mercury difluoride [P42/mnm, no. 136] by DFT (r2SCAN) -> relative energy of the fluorite structure -50 meV/atom